Calculated properties

DFT-HSE06 run on HfO2:(La,H) in the polar Pca2₁ phase, 6.25% cation-site La and 3.12% anion-site H, 0 GPa, Hf30La2O62H2 quasirandom supercell, single configuration, single domain, 1-axis on the long axis, 3-axis on the polarization vector as defined from cubic fluorite (remark: not checked against measurements) finished: e33 piezoelectric coefficient = -1.34 C/m2, e31 piezoelectric coefficient = -1.92 C/m2, e32 piezoelectric coefficient = -1.40 C/m2, e15 piezoelectric coefficient = -0.35 C/m2, e24 piezoelectric coefficient = 0.45 C/m2
PBEsol ΔSCF on r2SCAN+rVV10 geometries run on bare zinc-blende ZnS(110), C atom (bonded to H, N and C; one of 2 alike) of intact adsorbed pyridine, coverage 0.82 per nm² (remark: not checked against measurements; less sure, as electrons probably drifted into a level that the hole pulls down) finished: C 1s core-level shift relative to C bound to H, N and C in pyridine vapour = 0.10 eV
DD-r2SCAN + one-dimensional multiphonon theory with HSE06 coupling run on anatase (titanium dioxide), substitutional Fe impurity at the Ti site (Fe_Ti), spin magnetic moments of 4 and 3 μB in charge states +2 and +1, respectively (remark: the same atoms are lower as another defect; the spin is unsure; the carrier changes its orbital on the way; the host also self-traps holes; from an extrapolated curve; such values missed their lab check badly, and real capture can be far faster) finished: σp(T = 300 K) for direct multiphonon capture of a hole at a defect of charge +1 = 3.3e-15 cm²
r2SCAN molecular dynamics run on cubic aluminum antimonide in F-43m, #216, lattice Al atom given an initial recoil energy, 4 Sb nearest neighbours, 144-atom supercell at 0 K, initial velocity ~3° from [-1-1-1] and 68° from the vector to one of those neighbours, aimed to miss the Sb atom 4.6 Å ahead by 2.3 Å finished: maximum displacement of the primary knock-on atom after a recoil of 14.3 eV = 6.23 Å, maximum displacement of the primary knock-on atom after a recoil of 17.2 eV = 6.33 Å, maximum displacement of the primary knock-on atom after a recoil of 20.6 eV = 6.42 Å, maximum displacement of the primary knock-on atom after a recoil of 22.6 eV = 6.47 Å, maximum displacement of the primary knock-on atom after a recoil of 24.8 eV = 6.51 Å
HSE06 on r2SCAN geometries run on BAs (F-43m) with C on 3.12% of the As sites (1.1×10²¹ cm⁻³), periodic array of neutral dopants, at the undoped r2SCAN lattice, no spin-orbit coupling (remark: not checked against measurements) finished: Ω_cell × rms hole–dopant matrix element Mkk′ for k and k′ 0.66 Å⁻¹ apart at 0.48 eV from the band edge = 39 eV Å³
ωB97M-V//ωB97X-D3(BJ) run on gaseous Co(CO)2(NO)(PH3), name: dicarbonyl(nitrosyl)(phosphine)cobalt (remark: not checked against measurements; unsure, as CCSD(T) disagrees; spin-contaminated) finished: IP_ad = 7.04 eV
DFT-r2SCAN run on tetragonal (P42/nmc) phase of Hf0.75Zr0.25O2 doped with Mg on 6.25% of cation sites, with 3.12% of the O sites vacant for charge compensation, 0 GPa, Hf23Zr7Mg2O62 quasirandom supercell, single configuration (remark: the same calculation in r2SCAN+rVV10 missed its lab check; the tetragonal cell is distorted, and is tetragonal only on average) finished: ΔE vs. Pca2_1 = 8.5 meV per formula unit
HSE06 on r2SCAN geometries run on amorphous phase of In-Ga-Zn-O with 2:1:3 cation stoichiometry, O atom (bonded to 4 Zn; 3.35 Å from the defect) at an O vacancy holding one H (charge +1; as H on metal; the missing O was bonded to 3 In and 1 Zn; nearest metals In at 2.0 Å, In at 2.1 Å, Zn at 2.5 Å, In at 2.6 Å and Zn at 3.2 Å) (remark: such values missed their lab check; a learned potential made the glass) finished: C_Q (e²qQ/h) of ¹⁷O = 1.66 MHz
DFT-r2SCAN run on tetragonal zirconium silicate in I41/amd, #141, substitutional Sb impurity at the Si site (Sb_Si) finished: number of unpaired electrons in the +1 charge state = 0.0, number of unpaired electrons in the 0 charge state = 1, number of unpaired electrons in the -1 charge state = 0.0, μ_Sb in the PAW sphere at defect charge state q = 0 = 0.25 μ_B
DFT-r2SCAN run on Ga2O3 (amorphous), Ga atom (bonded to 5 O at 1.82 to 2.10 Å), quenched sample no. 8, free of defects (remark: such values missed their lab check; a learned potential made the glass) finished: nuclear quadrupole coupling constant C_Q of ⁷¹Ga = -15.3 MHz, ηQ = 0.87
r2SCAN ΔSCF on r2SCAN+rVV10 geometries run on (101) face of alpha-cristobalite SiO2 with 2.4 O-bound trimethylsilyl groups and 2.4 OH groups per square nanometre, C atom (in a molecule with no bond to the surface; bonded to 3 H and N; C-N 1.45 Å; one of 7 alike) of intact adsorbed Sn(NMe2)4, at a coverage of 0.61/nm² (remark: its lab check passed, but had no case like this; one of several forms of this termination; at best metastable, as a reacted form is lower) finished: EB(C 1s) (adsorbate-free surface E_vac = 0, calibrated to one experimental line) = 290.47 eV
a mean-field microkinetic model on r2SCAN+rVV10//rev-vdW-DF2 (worse than guessing on published processes) run on thermal ALD of TiSi2 on Si-terminated C49-TiSi2(021) (axes a < c < b) from Ti(N(CH3)2)3Cp, then Si3H8, doses: 10 Pa for 2 s then 100 Pa for 10 s, with 5 s purges (remark: this model missed its lab check; the model has no sink for the precursor's carbon, so any that stays limits growth; no growth of TiSi2, with solid Si3N4 favoured; that may be false, as this functional puts deposition too far uphill) finished: net Si atom uptake per ALD cycle at 100 °C = 0.00 atoms/nm², net Ti atom uptake per ALD cycle at 100 °C = 0.00 atoms/nm²
r2SCAN ΔSCF run on amorphous In-Ga oxide (In:Ga = 1:5), Ga atom (with a share of the trapped electrons; neighbours O at 1.87, 1.88 and 1.93 Å; nearest metal Ga at 2.41 Å; 3.5 Å from the defect) at interstitial H (charge -1; as a hydroxyl; nearest metals Ga at 2.3 Å, Ga at 2.5 Å, Ga at 2.6 Å, Ga at 2.7 Å and Ga at 2.9 Å) (remark: not checked against measurements; a learned potential made the glass; metals trap two of the electrons, and in HSE06 such forms are almost never as stable as charge +1; includes a lasting rearrangement of the glass; without the cell's charged background, about 0.2 eV higher per unit of positive charge) finished: ΔEB(Ga 2p) with respect to the pristine-film Ga average = -0.77 eV
DFT-r2SCAN run on amorphous GaZnO_x (Ga/Zn = 5/1), O atom (bonded to 3 Ga; 2.90 Å from the defect) at interstitial H (charge -1; as H on metal; nearest metals Ga at 1.5 Å, Zn at 2.0 Å, Ga at 3.0 Å, Ga at 3.3 Å and Ga at 3.3 Å) (remark: not checked against measurements; a learned potential made the glass; usually not the lowest form at this charge; includes a lasting rearrangement of the glass; without the cell's charged background, about 0.2 eV higher per unit of positive charge; with the core hole its sign may differ) finished: initial-state O 1s core-level shift (CLS) from the mean O binding energy in the defect-free film = 0.45 eV, initial-state O 1s core-level shift (CLS) from the same atom's binding energy in the pristine structure = -0.01 eV
DFT-r2SCAN run on amorphous InGaO_x (In/Ga = 2/1), Ga atom (bonded to 5 O; 2.54 Å from the defect) at an O vacancy with one H 2.8 Å away (charge -1; as H on metal; the missing O was bonded to 2 In and 2 Ga; the metals nearest to the vacant site are In at 1.8 Å, Ga at 1.9 Å, In at 2.2 Å, Ga at 2.5 Å and Ga at 3.6 Å) (remark: not checked against measurements; a learned potential made the glass; metals trap two of the electrons, and in HSE06 such forms are almost never as stable as charge +1; includes a lasting rearrangement of the glass; without the cell's charged background, about 0.2 eV higher per unit of positive charge; with the core hole its sign may differ) finished: initial-state Ga 1s core-level shift (CLS) from the mean Ga binding energy in the defect-free film = 0.26 eV, initial-state Ga 1s core-level shift (CLS) from the same atom's binding energy in the pristine structure = 0.09 eV
PBEsol at r2SCAN's lattice run on zinc oxide, substitutional Ag impurity at the Zn site paired with a substitutional Al impurity at the Zn site (Ag_Zn–Al_Zn), q = +1, point group C1 finished: average distance between the defect Al atom and 4 neighboring O atoms = 1.797 Å